Formula; Case; Functional; Nuclear quadrupole coupling constant (NQCC) of gallium-69 [MHz]; Integrated spin magnetization in the atom's Voronoi volume [electrons]
gallium nitride; point defect Co_Ga, charge -1, spin 3/2, about C3v symmetry, nucleus: Ga with 4 N at 1.91 to 1.97 Å, 3.17 Å from the atom with the most spin, mean of 3 alike; r²SCAN on HSE06 geometries; -12.7; 0.004